First-principles data

We ran RPBE at r²SCAN's lattice on the sulfur–oxygen complex (S_C–O_C) in 4H-carborundum (4H polytype, charge +1, C1 symmetry, atom: the defect's O, with 3 Si as neighbours) (remark: may depend on the cell's size and k-points) and found that its single-atom (Einstein) wavenumber (stiffest axis, with all other atoms held) is 520 cm-1.